Simulation summary

β-Si3N4(0001) with 6.0 F and 6.0 NH per nm², recoil ejection of NH from the surface, one run with NH recoiling as a unit at an initial 12.06 eV along the outward normal, bound to the surface by 2 N–Si bonds, its N starting 1.32 Å below the uppermost atom, 1.50 nm² supercell at 0 K; r2SCAN molecular dynamics; outward z-displacement of NH at time 65.06 fs 3.51 Å; outward z-displacement of NH at time 84.9 fs 4.01 Å; outward z-displacement of NH at time 105.01 fs 4.51 Å
bare Mo(110), reaction MoO2Cl2 → MoO2Cl* + Cl* at a full inhibitor layer of benzaldehyde (bound by benzaldehyde → C7H5O* + ½ H2; 2.0 per nm²), 1.54 nm² cell, gas at 10 Pa; transition-state theory on r2SCAN+rVV10 (remark: not checked against measurements; the inhibitors move aside, over an unknown barrier; with estimated vibrations); log10(forward TOF / s⁻¹) at 400 °C, without the back reaction 3.7
amorphous In-Ga-Zn oxide (In:Ga:Zn = 2:1:1), In atom (bonded to 4 O and 1 H; to 5 O without the defect; 1.92 Å from the defect) at an O vacancy holding one H (charge -1; as H on metal; the missing O was bonded to 3 In and 1 Zn; nearest metals Zn at 1.8 Å, In at 2.2 Å, In at 2.7 Å, In at 2.8 Å and In at 3.4 Å); HSE06 on r2SCAN geometries (remark: such values missed their lab check, which had only other elements; a learned potential made the glass; it may ionize in a larger cell; metals trap two of the electrons, and in HSE06 such forms are almost never as stable as charge +1); ¹¹⁵In NMR quadrupolar coupling parameter C_Q -184 MHz
slab model of the tetragonal ZrO2 (100) surface (P42/nmc, free-standing, 8 cation layers), hkl in the 3.6 × 3.6 × 5.2 Å cell setting, 3 HCl/37 Å² adsorbed on each face; r2SCAN on r2SCAN+rVV10 geometries (remark: not checked against measurements); surface formation energy (mean of both faces, relative to the crystal and free HCl at 0 K) -0.3 J/m^2; total energy referenced to the bulk monoclinic (P21/c) crystal and isolated HCl molecules at T = 0 K -13.7 meV per cation; ΔE_bulk of the parent phase relative to the m-phase (P21/c) 79.8 meV per cation
AlN(10-10), with one NH2 on each top Al and one H on each top N, band of the rock of CH3 bonded to Si (the highest in wavenumber of 3 such; 3 modes per cell) at the reacting site after the step N-H* + SiMe3(NMe2) → N-SiMe3* + HNMe2, 0.9 nm² cell; r2SCAN+rVV10 (remark: the product may have lower forms); fraction of the band's vibrational character from the assigned motion 79 %
N adatom on Cu(111); r2SCAN+rVV10; nearest-neighbour distance to Cu at the saddle point for the most facile hop 1.79 Å; saddle-point height over the outermost atom of the clean surface, lowest-energy hopping path 0.96 Å; Bader charge at the saddle point for the most favorable hop -1.01 e; absolute Hirshfeld spin moment of the adatom at the saddle point of the easiest hop 0.00 μ_B
monoclinic HfO2, Sr dopant on a Hf site, N↑ − N↓ equivalent to 2 μB at q = +2 and 1 μB at q = +1, higher-lying local minimum at q = +1; HSE06 hybrid DFT; mass-weighted lattice relaxation ΔQ between the +2 and +1 charge states 3.04 amu^½ Å; peak atomic displacement for the +2/+1 charge-state pair 0.34 Å
amorphous In-Ga-Zn oxide (In:Ga:Zn = 1:1:4), O atom (neighbours Zn at 1.95 Å (which has 4 O), Zn at 1.97 Å (3 O), Zn at 2.00 Å (4 O), In at 2.30 Å (5 O); 1.88 Å from the defect) at an O vacancy (charge +2; the missing O was bonded to 1 In and 3 Zn; nearest metals In at 2.0 Å, Zn at 2.4 Å, Zn at 2.4 Å, Zn at 2.5 Å and Zn at 3.1 Å); r2SCAN ΔSCF (remark: not checked against measurements; a learned potential made the glass; without the cell's charged background, about 0.2 eV higher per unit of positive charge); O 1s BE shift vs. mean O BE of the defect-free film 0.58 eV
MoOCl2 + O channel of gas-phase MoO2Cl2 dissociation; r2SCAN-D4//ωB97X-D3(BJ) (remark: not checked against measurements); ΔE_diss(0 K) 6.40 eV
transition state of the gas-phase abstraction Al(CH3CH(CH3)O)(CH3)2 + OH → Al(CH3CH(CH2)O)(CH3)2 + H2O, on the doublet surface; ωB97X-D3(BJ); imaginary frequency ν‡ (absolute value) 852 cm⁻¹; aluminum–oxygen interatomic distance for the additional bond joining the reactants 1.88 Å; Mayer bond order for the additional inter-reactant Al-O bond 0.69; Σq_Hirshfeld (atoms of reactant 1) 0.06 e; α minus β electron population on the first reactant's atoms 0.69
interstitial O in amorphous InGaZnO4 (cooling rate of 270 × 10¹² K/s), at a site where it rests at charge 0 as a peroxide ion, with O bonded to Zn at 2.00 Å, In at 2.09 Å, and O bonded to In at 2.12 Å, Zn at 2.27 Å, Zn at 2.32 Å, Fermi level at the conduction band minimum, against ½O2; HSE06 hybrid DFT (remark: a learned potential made the glass; not checked against measurements, and a related check on crystals missed; a single hole may be bound too weakly; one site in one model; includes a lasting rearrangement of the glass); formation energy in charge state -1 -0.55 eV
α-Al2O3, C dopant on an O site, charge -1, spin 1/2, about C2 symmetry, nucleus: O with 4 Al at 1.80 to 2.09 Å, 2.64 Å from the atom with the most spin, mean of 2 alike; r2SCAN on HSE06 geometries (remark: in a test radical the isotropic part was over 25% off the all-electron value); ¹⁷O hyperfine coupling (A_xx + A_yy + A_zz)/3 -1.35 MHz; ¹⁷O dipolar hyperfine coupling T (A∥ = a_iso + 2T) -1.33 MHz